First-principles data

monoclinic YSe$_3$O$_9$ [Cc, #9] was studied in r2SCAN shifted to the HSE06 gap, where its n$_∞$ equals 1.83, its electronic part of the relative permittivity (ε$_{el}$) equals 3.34, its index of refraction at 589 nm equals 2.27, its optical anisotropy Δn in the long-wavelength limit equals 0.283, its birefringence value (Δn) at λ = 589 nm equals 0.937 and its E$_{onset}$ (direct absorption, α = 1/μm) equals 2.11 eV.
rhombohedral Mg$_2$FeCo$_3$ [R$\bar{3}$m, #166] was studied in DFT (r2SCAN), where its nearest-neighbour Co–Co distance equals 2.43 Å, its NN Fe–Co separation equals 2.43 Å and its NN Mg–Co separation equals 2.84 Å.
tetragonal SrLa$_3$Ge$_8$ [P$\bar{4}$m2, #115] was studied in DFT (r2SCAN), where its real part of the relative permittivity at 633 nm equals -5.8 and its Im(ε) at 633 nm equals 17.
Within hybrid DFT (HSE06), triclinic scandium sesquiselenide (Sc$_2$Se$_3$) [P$\bar{1}$, #2] is found to have a calculated smallest valence-to-conduction band separation at the same k-point of 2.31 eV, a calculated band gap with SOC of 1.50 eV and a calculated minimum direct band gap with spin-orbit coupling of 2.16 eV. When Sc2Se3 (Fddd) is measured, the band gap is 2.13 eV.
ErNiGa2 [Cmcm] was studied in DFT (r2SCAN), where its volume per atom equals 16.6 Å3/atom.
tetragonal CaIr$_2$Zn$_2$B [P4/mmm, #123] was studied in DFT (r2SCAN), where its real part of the relative permittivity at 633 nm equals 1.8 and its Im(ε) at 633 nm equals 11.
Within DFT (r2SCAN), tetragonal FeCoGaAl [I$\bar{4}$m2, #119] is found to have a Ga 4p orbital occupancy per atom of 2.5, a gallium 4p band centre (filled states only, Fermi level at zero) of -4.49 eV, an Al 3p orbital occupancy per atom of 2.3 and an aluminum 3p band centre (filled states only, Fermi level at zero) of -4.59 eV.
Within r2SCAN+rVV10 shifted to the HSE06 gap, monoclinic Sr$_2$SnSe$_3$ [C2/c, #15] is found to have a calculated excess of the optical onset over the energy gap of 0.08 eV, an E$_{onset}$ (direct absorption, α = 10/μm) of 2.34 eV, a direct absorption coefficient at 589 nm of 0.00 per μm and an ideal solar cell efficiency for a 0.5 μm thick absorber with direct absorption only of 17.3 %.
CeYO2S [P3m1] was studied in DFT (r2SCAN), where its depth of the other spin channel's band edge below the valence band maximum equals 2.67 eV and its absolute difference between majority- and minority-spin CBM energies equals 0.31 eV.
trigonal Rb$_3$YbV$_2$O$_8$ [P$\bar{3}$m1, #164] was studied in DFT (r2SCAN), where its Rb 4p orbital occupancy per atom equals 5.9, its occupied Rb 4p band centre relative to the VBM equals -9.01 eV, its Yb 5d orbital occupancy per atom equals 1.2, its occupied Yb 5d band centre relative to the VBM equals -2.82 eV, its Yb 4f orbital occupancy per atom equals 13 and its occupied Yb 4f band centre relative to the VBM equals -1.22 eV.
Within r2SCAN shifted to the HSE06 gap, triclinic Ag$_5$Pd$_2$F$_{12}$ [P$\bar{1}$, #2] is found to have a RI at 589 nm (vibration direction 6° from a) of 2.24, a refractive index at 589 nm at 16° to the c axis of 3.10 and a refractive index at 589 nm in a direction 38° from the b axis of 3.61.
Within r2SCAN+rVV10, monoclinic BaYAlS$_4$ [P2$_1$/m, #11] (remark: elastically unstable) is found to have a density ρ of 3.70 g/cm^3.
hexagonal Pm(OH)$_3$ [P6$_3$/m, #176] was studied in DFT (r2SCAN) (remark: 4f levels left out), where its hull distance equals 0.0 meV atom⁻¹ and its density ρ equals 4.97 g/cm^3.
pentahydrite (MgSO$_4$·5H$_2$O) was studied in r2SCAN+rVV10, where its 45 component of the elastic stiffness tensor in Voigt notation equals 0.2 GPa, its 46 component of the elastic stiffness tensor in Voigt notation equals 3.8 GPa and its 56 component of the elastic stiffness tensor in Voigt notation equals 1.9 GPa.
SrMg5Sb4 [P-3m1] was studied in r2SCAN+rVV10, where its VB1–VB2 splitting equals 0.14 eV.
LaY2Ag [P4mm] was studied in DFT (r2SCAN), where its Drude plasma energy ħΩ_p equals 2.82 eV, its v$_F$,rms equals 3.15 ×10⁵ m/s, its product of electrical resistivity ρ and carrier mean free path λ equals 20.7 ×10⁻¹⁶ Ω m², its minimum plasma frequency equals 1.02 eV, its maximum plasma frequency equals 3.38 eV and its resistivity–mean free path product along the best axis equals 14.6 ×10⁻¹⁶ Ω m².